We ran RPBE//rev-vdW-DF2 on *CH₃CH₂I → *C₂H₅ + *I on CH₃*-precovered Ru(0001), 5.9 CH₃* nm⁻² (supercell area of 1.02 nm²) (remark: any barrier to entering the layer is left out) and found that its transition-state energy relative to the gas-phase reactant is 0.26 eV.